Simulation summary

Compound; System; Method; Remark; Bader charge of O (ground state) [e]; Bader charge of O (with the core hole, counting its charge) [e]
Mo(110) with half a monolayer of O adsorbed at three-fold hollows in a (2×1) pattern; "surface O atom (bonded to 3 Mo, and to Mo of the adsorbate; 0.1 Å above the adsorbate-free surface's top heavy atom) beside reacted MoF6 (split into F4Mo (on Mo and O) and 2 × F (on Mo)), coverage 0.89 per nm²"; r²SCAN on r²SCAN+rVV10 geometries; other products may be lower; -1.12; -0.77